{"formula": "LiCuAsO4", "sg": "P42/m", "xc": "r2SCAN+U", "formation energy from the elements [eV per atom]": -1.51}
{"formula": "Ca3Ni5", "sg": "P63/mmc", "xc": "r2SCAN meta-GGA", "formation energy from the elements [eV per atom]": -0.07}
{"formula": "Cr2Ga3Si", "sg": "Cmmm", "xc": "r2SCAN meta-GGA", "formation energy from the elements [eV per atom]": -0.03}
{"formula": "CdFe2Te4", "sg": "I-4", "xc": "r2SCAN+rVV10", "formation energy from the elements [eV per atom]": -0.11}
{"formula": "Zr3CoZn", "sg": "P4/mmm", "xc": "r2SCAN meta-GGA", "formation energy from the elements [eV per atom]": -0.24}
{"formula": "Sc4ZrO2N4", "sg": "C2/m", "xc": "r2SCAN meta-GGA", "formation energy from the elements [eV per atom]": -2.54}
{"formula": "AuScTe3", "sg": "P1", "xc": "r2SCAN+rVV10", "formation energy from the elements [eV per atom]": -0.69}
{"formula": "LaGa3O6", "sg": "Pbca", "xc": "r2SCAN meta-GGA", "formation energy from the elements [eV per atom]": -2.50}
{"formula": "Na2NiH6", "sg": "Fm-3m", "xc": "r2SCAN meta-GGA", "formation energy from the elements [eV per atom]": -0.25}
{"formula": "SrNi2O4", "sg": "P21/m", "xc": "r2SCAN+U", "formation energy from the elements [eV per atom]": -1.66}
{"formula": "In2NbO3", "sg": "P6/mmm", "xc": "r2SCAN meta-GGA", "formation energy from the elements [eV per atom]": -1.75}
{"formula": "ErHfZnSi2", "sg": "Cmcm", "xc": "r2SCAN meta-GGA", "formation energy from the elements [eV per atom]": -0.69}
{"formula": "Nb2V4O9", "sg": "P1", "xc": "r2SCAN meta-GGA", "formation energy from the elements [eV per atom]": -2.59}
{"formula": "In3Ge2", "sg": "P321", "case": "no spin", "xc": "r2SCAN meta-GGA", "formation energy from the elements [eV per atom]": 0.02}
{"formula": "ThScPt2", "sg": "Fm-3m", "xc": "r2SCAN meta-GGA", "formation energy from the elements [eV per atom]": -1.10}
{"formula": "SrBi2NiSe5", "sg": "P21/c", "xc": "r2SCAN meta-GGA", "formation energy from the elements [eV per atom]": -0.78}
{"formula": "YInTiO5", "sg": "Pnma", "xc": "r2SCAN meta-GGA", "formation energy from the elements [eV per atom]": -3.04}
{"formula": "MgGeAs2", "sg": "Pna21", "xc": "r2SCAN+rVV10", "formation energy from the elements [eV per atom]": -0.34}
{"formula": "LuScCr4Si4", "sg": "C2/m", "xc": "r2SCAN meta-GGA", "formation energy from the elements [eV per atom]": -0.50}
{"formula": "Au6AlSi", "sg": "Pmc21", "xc": "r2SCAN meta-GGA", "formation energy from the elements [eV per atom]": -0.10}
{"formula": "TaFe2B4", "sg": "Immm", "xc": "r2SCAN meta-GGA", "formation energy from the elements [eV per atom]": -0.45}
{"formula": "Lu2MgZrN4", "sg": "I4/mmm", "xc": "r2SCAN meta-GGA", "formation energy from the elements [eV per atom]": -1.82}
{"formula": "RaCN2", "sg": "I4/mcm", "xc": "r2SCAN meta-GGA", "formation energy from the elements [eV per atom]": -0.86}
{"formula": "Y2TaO5", "sg": "C2/m", "xc": "r2SCAN meta-GGA", "formation energy from the elements [eV per atom]": -3.52}
{"formula": "BaLa2SnTe2", "sg": "Pmmn", "xc": "r2SCAN meta-GGA", "formation energy from the elements [eV per atom]": -1.63}
{"formula": "La2Mg3Ge3", "sg": "Pnma", "xc": "r2SCAN meta-GGA", "formation energy from the elements [eV per atom]": -0.70}
{"formula": "Au3SeF", "sg": "P-1", "xc": "r2SCAN+rVV10", "formation energy from the elements [eV per atom]": -0.44}
{"formula": "ScHg2Sn", "sg": "P4/mmm", "xc": "r2SCAN+rVV10", "formation energy from the elements [eV per atom]": -0.36}
{"formula": "ScAlNb2Te6", "sg": "P-3m1", "xc": "r2SCAN+rVV10", "formation energy from the elements [eV per atom]": -0.75}
{"formula": "La2AlSe5", "sg": "Cm", "xc": "r2SCAN+rVV10", "formation energy from the elements [eV per atom]": -1.81}
{"formula": "Nb3V2Te4", "sg": "P2/m", "xc": "r2SCAN meta-GGA", "formation energy from the elements [eV per atom]": -0.44}
{"formula": "Ni2TiO4", "sg": "Cmmm", "xc": "r2SCAN+U", "formation energy from the elements [eV per atom]": -2.03}